According to r2SCAN+SOC, C28H18N4O4S4 (P-1) has a valence-band spin splitting Δ_v of 0.00 meV, a valence-band spin-splitting constant of 0.00 eV Å, a spin-orbit-induced spin splitting in the conduction band of 0.00 meV and a spin-splitting coefficient α for conduction electrons of 0.00 eV Å.
At the DFT-r2SCAN level, ScPd2Cu (Fm-3m) shows an unscreened plasma frequency of 5.78 eV, a √⟨v_F²⟩ of 5.68 ×10⁵ m/s and a ρ_0λ product of 8.81 ×10⁻¹⁶ Ω m².
According to DFT-r2SCAN, V2Pd4Pt3 (C2/m) has an average net Bader charge per V atom of 1.36 e, an average net Bader charge per Pd atom of -0.24 e and an average net Bader charge per Pt atom of -0.58 e.
At the DFT-r2SCAN level, Sc2Sn (P6_3/mmc) shows a saturation magnetisation μ_0M_s of 0.31 T and a P(E_F) of 26 %.